First-principles data

Compound  Case  Functional  Electron affinity [eV]
chalcopyrite silver gallium sulfide (110) surface  film thickness 6.1 Å  rSCAN  4.08